Calculations on the reaction In-O + H2 → In-H + H-O of one molecule with one In-O bond in In2O3 with an amorphous structure (at one representative 2.24 Å In–O bond, attacked In coordinated by 6 O, leaving O by 4 In at 97°, 99° and 111° to that bond) with PBE0-D3(BJ) on r²SCAN+rVV10 geometries (remark: not checked against measurements; a learned potential made the glass; the search is unsure in glasses with a metal) yield a pre-reaction complex (PRC) formation energy from the free gas molecule and the empty glass host of 1.37 eV.
With HSE06, we obtain for a vacancy of S in zinc-blende ZnS (F-43m) (net spin 1 μB at charge +1 and 0 μB at charge 0) (remark: one charge is never the lowest (negative U)) a (+/0) thermodynamic transition level above the valence band edge of 1.22 eV and a (+/0) thermodynamic transition level below the conduction band edge of 2.16 eV.